Calculations on the (010) surface of In3Al2GaP3As3 [Cm] (18.4 Å film) with MS2 yield an ionization energy of 5.40 eV.
With PBEsol, we obtain for tetragonal Nb5Se4 [I4/m] a density of states within about 0.4 eV of the Fermi level of 0.533 states/eV per atom.
With r2SCAN, we obtain for a (100)-oriented surface of tetragonal NbNiAl2 [I-4m2] (3.8 Å thick film) (remark: doubtful) a density of states within about 0.2 eV of the Fermi level of 0.490 states/eV per atom.
Calculations on a (11-20) thin film of aluminium arsenide (ca. 9 Å thick, outermost arsenic exchanged for phosphorus) with PBEsol yield a work function of 5.22 eV.